Calculations on the Sr4Mg5La (110) surface (P4/mmm) (8.6 Å slab) with r²SCAN yield a density of states within about 0.2 eV of the Fermi level of 1.055 states/eV per atom.
Calculations on the ScAu3 (001) surface (Pmmn) (14.9 Å slab) with HSE yield a density of states within about 0.2 eV of the Fermi level of 0.314 states/eV per atom.
Calculations on a neutral interstitial H atom (H_i) in La4Ge3 (I-43d) (28-atom simulation cell) with HISS+SOC (remark: doubtful) yield a density of states within about 0.4 eV of the Fermi level of 0.316 states/eV per atom.
Calculations on the Y3ScIn4 (110) surface (P4/mmm) (12.9 Å slab) with r2SCAN+rVV10 yield a density of states within about 0.2 eV of the Fermi level of 0.692 states/eV per atom.
With PET-MAD-S 1.6 (machine-learned potential), we obtain for a Ge-on-Sb substitution (Ge_Sb) (next to 1 Ga and 3 In) in In2Ga6As5Sb3 (P3m1) (sublattice concentration 1/9) a substitution energy of 0.34 eV.
With r²SCAN, we obtain for a Cd-on-Pb substitution (Cd_Pb) in alpha-PbO (sublattice concentration 1/16) (remark: doubtful: it includes the strain energy of another functional's geometry) a substitution energy of 0.89 eV.
Calculations on the Y3CBi (10-10) surface (P63/mmc) (11.7 Å slab) with GGA-PBEsol yield a density of states within about 0.2 eV of the Fermi level of 0.973 states/eV per atom.
Calculations on TiAl6 (C2/m) with r²SCAN yield a density of states within about 0.2 eV of the Fermi level of 0.617 states/eV per atom.